Ag impurity at the Σ5 (310)[001] symmetric tilt grain boundary in face-centered cubic Ir, substituting for Ir 2.9 Å from the boundary plane, one solute atom per 0.94 nm² | r²SCAN (remark: this method missed its lab check) | segregation energy ΔE_seg from a bulk Ir substitutional site (negative if bound): -0.08 eV